Simulation summary

Formula  Symmetry  System  Functional  Result
Zn3BeO4  I-42m  start: HSE06  G₀W₀@HSE06 with spin-orbit coupling  theoretical band gap Eg 4.46 eV
B4 MgSe  -  -  r²SCAN+rVV10  r2SCAN-BTE κl ∥ a at 300 K 21.93 W m-1 K-1; BTE-calculated b-direction phonon thermal conductivity κph at 300 K in r2SCAN 21.93 W m-1 K-1; κL,c(300 K) from DFT (r2SCAN) + phonon BTE 25.89 W m-1 K-1; phonon mean free path at which the normalized cumulative κL reaches 0.5 (BTE with r2SCAN, T = 300 K) 80.7 nm; direction-averaged phonon thermal conductivity of the isotopically pure crystal at 300 K from the Boltzmann transport equation with r2SCAN 25.44 W m-1 K-1; four-phonon contribution to the total scattering rate of heat-carrying phonons at 300 K (BTE, r2SCAN) 19.5 %